Calculated properties

Within r2SCAN+U, orthorhombic Ca2 Cr1 O3 [Immm] is found to have an E_form of -2.81 eV atom⁻¹.